{"formula": "reactant complex of the gas-phase ligand exchange WH2Cp2 + Zn(C2H5)2 → WH(C2H5)Cp2 + ZnH(C2H5)", "case": "spin-zero state", "xc": "ωB97X-D3(BJ)", "r_W–H (bond cleaved in the reaction) [angstrom]": 1.72, "tungsten-hydrogen bond order from Mayer analysis for the bond that the reaction breaks": 0.76, "r_Zn–C (bond cleaved in the reaction) [angstrom]": 2.01, "zinc-carbon bond order from Mayer analysis for the bond that the reaction breaks": 0.94, "W-C internuclear distance for the bond formed in going from reactants to products [angstrom]": 4.15, "Mayer bond order of the W–C bond formed in the reaction": 0.00}
{"formula": "CH3Cl adsorbed on the Al/Rh termination of RhAl(110)", "xc": "optB88-vdW//rev-vdW-DF2", "remark": "the same calculation in rev-vdW-DF2 missed its lab check", "adsorption energy (negative values indicate binding) [eV]": -0.49, "formation energy referenced to gas-phase CH4, HCl and H2 [eV]": 0.34}
{"formula": "O vacancy with two H inside, in amorphous InZnO (cation ratio In:Zn = 1:5)", "case": "mean over sites, EF = Ec, versus ½O2 and ½H2", "xc": "HISS", "remark": "a learned potential made the glass; not checked against measurements", "defect formation energy E^f[X^q] for q = +2 [eV]": 3.05, "defect formation energy E^f[X^q] for q = 0 [eV]": 3.33}
{"formula": "a-InGaZnO4 at a low density of 5.53 g/cm³", "case": "O atom (bonded to 1 In and 2 Zn; 3.63 Å from the defect) at interstitial H (charge +1; as a hydroxyl; nearest metals In at 2.6 Å, Zn at 2.7 Å, In at 2.8 Å, Ga at 3.0 Å and In at 3.1 Å)", "xc": "DFT-r2SCAN", "remark": "not checked against measurements; a learned potential made the glass; without the cell's charged background, about 0.2 eV higher per unit of positive charge; with the core hole its sign may differ", "O 1s binding energy shift in the initial-state approximation, relative to the O mean in the pristine film [eV]": -0.63, "initial-state oxygen 1s core-electron binding energy minus that of the same atom without the defect [eV]": 0.07}
{"formula": "O_i defect in amorphous In-Ga oxide, cation ratio In:Ga = 1:5", "case": "O_a–O_b peroxo species when q = 0, r(O_a–Ga) = 1.85, 2.34 Å, r(O_b–Ga) = 1.96 Å, r(O_b–In) = 2.18 Å", "xc": "HISS", "remark": "a learned potential made the glass; not checked against measurements, and a related check on crystals missed; a single hole may be bound too weakly; one site in one model; includes a lasting rearrangement of the glass", "effective correlation energy U_eff [eV]": -0.72}
{"formula": "amorphous indium-gallium oxide (1:1 In:Ga)", "case": "O atom (bonded to 2 In and 1 Ga; 2.82 Å from the defect) at an O vacancy holding two H (charge 0; as two H on metals; the missing O was bonded to 2 In and 1 Ga; nearest metals Ga at 1.9 Å, In at 2.1 Å, In at 2.2 Å, Ga at 3.6 Å and In at 3.7 Å)", "xc": "DFT-r2SCAN", "remark": "not checked against measurements; a learned potential made the glass; with the core hole its sign may differ", "O 1s binding energy shift in the initial-state approximation, relative to the O mean in the pristine film [eV]": 0.01, "initial-state oxygen 1s core-electron binding energy minus that of the same atom without the defect [eV]": -0.10}
{"formula": "the reaction Al(CH3O)I* → AlI* + CH3O* on Al-terminated Al3Ta(110)", "xc": "optB88-vdW//rev-vdW-DF2", "remark": "this method puts whole depositions too far uphill; the surface itself rearranges", "ΔrE for separately adsorbed species [eV]": 0.62}
{"formula": "zinc- and zirconium-codoped wurtzite AlN, with 16.7% and 16.7% of cation sites occupied, respectively", "case": "(0001) thin film under 0% biaxial strain, one quasirandom Al32Zn8Zr8N48 supercell", "xc": "r2SCAN+rVV10", "average Born effective charge of N perpendicular to the c axis [e]": -2.72, "average Born effective charge of N along the c axis [e]": -2.89}
{"formula": "Zr-doped wurtzite AlN with Zr on 12.5% of cation sites and charge-compensating vacancies on 4.17% of cation sites", "case": "σ = 0, single SQS configuration, Al40Zr6N48", "xc": "DFT-PBEsol", "remark": "not checked against measurements", "cell parameter a [angstrom]": 3.192, "c lattice parameter [angstrom]": 4.961}
{"formula": "oxygen at the symmetric [-111] tilt boundary Σ13 (431) of bcc molybdenum", "case": "with 0.99 solute atoms per square nanometre", "xc": "DFT-PBEsol", "remark": "the same calculation in r2SCAN missed its lab check", "energy change on moving the solute from its most stable bulk Mo site to the most stable segregation site (negative if bound) [eV]": -2.21}
{"formula": "CH3C(CH2)NCCHN* -> CH2C(CH2)NCCHN* + H* on δ-Ni2Si(100) with Ni termination, in the b < a < c setting", "xc": "harmonic transition-state theory on optB88-vdW//rev-vdW-DF2", "remark": "the same calculation in rev-vdW-DF2 missed its lab check on barriers", "log10(kf/s⁻¹) at 200 °C": 5.1, "log10(kf/s⁻¹) at 300 °C": 6.4, "log10(kf/s⁻¹) at 400 °C": 7.3, "base-10 logarithm of the per-site reverse rate constant in s⁻¹ at 300 °C and unit coverages": 8.4}
{"formula": "α-GaN", "case": "vacancy-Mn pair (V(Ga)–Mn(Ga)), μ_tot(q = +2) = 1 μB, μ_tot(q = +1) = 2 μB", "xc": "DFT-HSE06", "remark": "the spin is unsure; may be a broken-symmetry spin state", "ΔQ (+2/+1) [amu^½ Å]": 1.98, "max. atomic displacement, +2/+1 [angstrom]": 0.19}